Calculated properties

PBEsol on HSE06 geometries gives Na on Zn's site next to Na on Zn's site in wurtzite ZnO [P63mc] (charge -1, spin 1/2, about Cs symmetry, nucleus: Na with 4 O at 2.14 to 2.27 Å, part of the defect, 2.27 Å from the atom with the most spin) (remark: another electronic state than HSE06's; the isotropic part lacks core polarization) an isotropic part of the sodium-23 hyperfine tensor of -4.42 MHz and an anisotropic HFCC b for Na-23 (A_parallel = a + 2b) of 0.78 MHz.